Calculated properties

hybrid DFT (HSE06) predicts that an O vacancy near the interface of amorphous Al2O3 on amorphous InGaZn4O7 (1.0 Å into the amorphous InGaZn4O7 from interface 1) (remark: one site in one model; shallow levels aren't counted; a lower structure may be missing) has a charge state stable throughout the band gap of amorphous InGaZn$_4$O$_7$ of 2 e.
HISS gives interstitial H near the interface of amorphous HfO2 on amorphous InGaZn4O7 (6.4 Å into the amorphous InGaZn4O7 from interface 2, bonded to 1 O at charge +1, bonded to 1 Ga at charge -1) (remark: one site in one model; shallow levels aren't counted) a charge state stable throughout the band gap of amorphous InGaZn$_4$O$_7$ of 1 e.